Crystal  Symmetry  System  Theory  Remark  Direction-averaged initial slope dρ_H/dB of the ordinary Hall resistivity at 295 K (negative if electron-like) [×10⁻¹⁰ m³/C]
Ni$_{3}$Te$_{2}$  P2$_{1}$/m  at the r2SCAN equilibrium geometry, lattice constants ordered b < a < c  PBEsol + Boltzmann transport with a constant relaxation time  the same calculation in r2SCAN missed its lab check on Hall coefficients for a constant mean free path; a component's sign depends on the scattering that is assumed  1.90